## Nb2CH (P3m1)
r2SCAN results
shear modulus: 113 GPa
Young's modulus: 291 GPa

## Li₃Mn₂SnAs (P4mm)
HSE06 results
energy of formation: -0.50 eV per atom

## LuCuMg₃S₅ (Cmcm)
r2SCAN results
volume: 18.0 Å³ per atom

## LaH2 (Pnma)
PBE results
density: 5.63 g/cm³
energy above competing phases: 137 meV/atom
cohesive energy: 3.41 eV/atom
states at Fermi level: 0.57 per eV per atom
measured: LaH2 (Fm-3m): density 5120 kg/m³